When N substituting for O (3-fold site) in BaSrSe2O8 (space group R-3) (1 in 32) is calculated with DFT (LDA), the net spin magnetization integrated over the cell is 1 μB and the maximum atom-resolved spin moment is 0.539 μB.
We ran rVV10 on a 2D sheet of MnS2 (space group P-3m1) (2-layer slab) and found that its mean NN distance is 2.353 Å, its thickness excluding van der Waals radii is 8.279 Å and its mean interlayer spacing ⟨d⟩ is 5.611 Å.
We ran PET-OMat-S (machine-learned potential) on a neutral V_Ni center (next to 8 Ir and 4 Ni) in Ni5Ir4 (space group I4/mmm) (Ni-rich limit, 27-atom supercell) and found that its formation energy E_f is 1.32 eV.
When a (110) slab of HfInAgS3 (space group Cmcm) (7.0 Å thick layer) is calculated with DFT-HSE06, the calculated band gap is 1.58 eV.
When a neutral V_Sc center in Al5ScN6 (space group P-4m2) (simulation box of 48 atoms) is calculated with DFT-HSE06, the calculated widest gap in the density of states around EF is 1.548 eV, the calculated E_gap (HOMO-LUMO) is 0.000 eV, the net spin magnetization integrated over the cell is 1 μB and the maximum atom-resolved spin moment is 0.161 μB.
When a Bi_Mn center in hexagonal CoMnGe (substituted fraction x = 1/12) is calculated with HISS, the DOS within ~0.4 eV of EF is 0.226 states/eV per atom, the electron spin polarization in an energy window around EF is -1.64 %, the net spin magnetization integrated over the cell is 59.25 μB and the maximum atom-resolved spin moment is 4.461 μB.
We ran DFT-r2SCAN on a (10-10) film of Zr6AlAs2 (about 13 Å thick (on the ordered crystal's own axes)) and found that its workfunction is 3.54 eV.
When a 2D sheet of BiScTe3 (space group R3m) (1L nanosheet) is calculated with HSE06+D3 (remark: doubtful), the ionisation energy is 6.35 eV.
We ran r²SCAN+SOC on a (010) slab of TiZr2N (space group Immm) (8.1 Å thick layer) and found that its DOS within ~0.2 eV of EF is 0.776 states/eV per atom.
When the (101) surface of NaPoSe2 (space group I41/amd) (16.0 Å film) is calculated with DFT-r2SCAN, the mean NN distance is 2.856 Å, the distance between the top and bottom atomic planes of the slab is 14.36 Å and the shortest interatomic distance is 2.766 Å.
When an Ag_Cu center in CuBa2O4 (space group I4/mmm) (substituted fraction x = 1/5) is calculated with PBEsol+DMFT, the largest screened d-shell local moment in the paramagnetic phase is 0.034 μB and the instantaneous d-shell moment (maximum over sites) is 0.880 μB.
When a (001) slab of NiBa2N2 (space group I4/mmm) (18.9 Å thick layer) is calculated with BEEF-vdW (remark: doubtful: it includes the strain energy of another functional's geometry), the E_surf is 0.52 J/m^2.
When a sheet of MnAsS4 is calculated with DFT-HSE06, the workfunction is 5.70 eV.
We ran r²SCAN+rVV10 on AlCu3Te4 (space group P-43m) and found that its DOS within ~0.4 eV of EF is 0.463 states/eV per atom.
We ran DFT-HSE06 on HfZr5N5 (space group C2/m) (remark: doubtful: it includes the strain energy of another functional's geometry) and found that its heat of formation is -1.71 eV/atom.
We ran HISS on CdTa5S12 (space group P31m) (middle dopant pair) and found that its DOS within ~0.4 eV of EF is 0.243 states/eV per atom.
When AlGa4Sb5 (space group F222) is calculated with r²SCAN+SOC, the DOS within ~0.4 eV of EF is 0.369 states/eV per atom.
When a neutral C vacancy in a sheet of CBiO3 (40-atom cell) is calculated with HISS, the calculated E_gap (HOMO-LUMO) is 0.086 eV, the net spin magnetization integrated over the cell is 4 μB and the maximum atom-resolved spin moment is 0.806 μB.
We ran DFT-r2SCAN on a neutral Mg-on-Cu antisite (site 3 of 3) in Mg4IrCu3 (space group P4/mmm) (32-atom cell) and found that its mean radial displacement of the defect's first coordination shell (positive outward) is 0.107 Å and its largest atomic shift in the host crystal is 0.108 Å.
We ran DFT-PBEsol on a neutral V_Pr center in Ru2PrGe2 (space group I4/mmm) (simulation box of 25 atoms) and found that its DOS within ~0.4 eV of EF is 1.375 states/eV per atom, its electron spin polarization in an energy window around EF is 59.87 %, its net spin magnetization integrated over the cell is 8.212 μB and its maximum atom-resolved spin moment is 2.034 μB.
We ran LDA+SOC on LiFeSnPbO6 (space group R3) and found that its calculated band gap is 0.00 eV.
We ran M05-2X on a neutral V_O center (site 1 of 4) in Co2P2O7 (space group P2_1/c) (simulation box of 44 atoms) (remark: not the ground state) and found that its calculated widest gap in the density of states around EF is 9.304 eV, its calculated E_gap (HOMO-LUMO) is 9.304 eV, its net spin magnetization integrated over the cell is 24 μB and its maximum atom-resolved spin moment is 2.826 μB.
When the (100) surface of TiPt3 (space group I4/mmm) (3.9 Å film) is calculated with DFT-r2SCAN, the DOS within ~0.2 eV of EF is 0.755 states/eV per atom.
When Al2CuCo3 (space group P3m1) is calculated with EAM (force field) (remark: doubtful: it relaxed to a cell whose proportions differ from the given one's by over 8%), the elastic stiffness coefficient c44 is 29.59 GPa, the polycrystalline Poisson's ratio ν (Hill average) is 0.326, the polycrystalline longitudinal sound velocity is 4.640 km s⁻¹, the isotropic aggregate VS is 2.355 km s⁻¹ and the θD from elastic constants is 335.1 K.
When a Ni_Fe center in alpha-FeBiO3 (substituted fraction x = 1/6) is calculated with DFT-PBEsol, the net spin magnetization integrated over the cell is 1.991 μB and the maximum atom-resolved spin moment is 3.592 μB.
We ran DFT-HSE06 on a neutral V_In center (site 1 of 2) in In3Sr9O2 (space group P-3m1) (simulation box of 28 atoms) and found that its DOS within ~0.4 eV of EF is 0.613 states/eV per atom.
We ran r²SCAN+D3(BJ) on CdCu2GeSTe3 (space group Cm) and found that its heat of formation is -0.27 eV/atom.
When a (100) slab of GaBaSbF (space group P4/nmm) (9.6 Å thick layer) is calculated with DFT-HSE06, the EA is 3.02 eV.
We ran DFT-PBEsol on a Ga_Al center (site 2 of 2) in Al3AgLa12 (space group P4/mmm) (substituted fraction x = 1/6) and found that its DOS within ~0.4 eV of EF is 1.212 states/eV per atom.
When a (110) slab of GaSrP (space group Pnma) (7.7 Å thick layer) is calculated with DFT-HSE06, the ionisation energy is 3.18 eV.
We ran DFT-HSE06 on a (101) slab of ZrRb2Cl4Br2 (space group I4/m) (6.0 Å thick layer) and found that its EA is 2.99 eV.
We ran r²SCAN+SOC on a neutral Ca vacancy in CsCl-type CaPd (space group Pm-3m) (32-atom cell) and found that its DOS within ~0.4 eV of EF is 0.379 states/eV per atom.